Simulation summary

freestanding anatase-phase (I41/amd) TiO2 nanosheet with (101) faces and 4 cation layers, 2×1 surface unit cell, area 39 Å², H2O adsorbed on both sides, 1 on each
functional: r²SCAN+rVV10
remark: not checked against measurements; sensitive to the arrangement of H
magnitude of the vacuum-level step across the film: 0.00 eV
change in ionization potential relative to the bare film (from the bulk VBM, averaged over both surfaces): -0.55 eV

a free-standing (-111) film of 3 cation layers cut from monoclinic (P21/c) Hf0.5Zr0.5O2, Hf and Zr in alternate planes, with 4 H2O taken up on each face per 44 Å² cell
functional: r²SCAN on r²SCAN+rVV10 geometries
remark: not checked against measurements; some molecules are loosely bound and turn easily; sensitive to the arrangement of H
magnitude of the vacuum-level step across the film: 0.02 eV

free-standing HfO2 slab (parent phase: polar orthorhombic Pca21, orientation: (100), cation layers: 2), polarization along c, H2O adsorbed on both sides, 2 per side per 25 Å² surface cell
functional: r²SCAN+rVV10
remark: not checked against measurements; sensitive to the arrangement of H
magnitude of the vacuum-level step across the film: 0.00 eV

free-standing (110) slab of tetragonal (P42/nmc) ZrO2 with 4 cation layers, 2 adsorbed H2O per face per 26 Å² surface unit cell, indices based on a 3.6 × 3.6 × 5.2 Å unit cell
functional: PBEsol on r²SCAN+rVV10 geometries
remark: not checked against measurements; sensitive to the arrangement of H
magnitude of the vacuum-level step across the film: 0.01 eV

free-standing θ-Al2O3(001) slab (C2/m) with 6 cation layers, planes indexed in a 11.8 × 2.9 × 5.6 Å lattice, (2×1) surface mesh, loading of 5 H2O/34 Å² on each face
functional: PBEsol on r²SCAN+rVV10 geometries
remark: not checked against measurements; some molecules are loosely bound and turn easily; sensitive to the arrangement of H
magnitude of the vacuum-level step across the film: 0.01 eV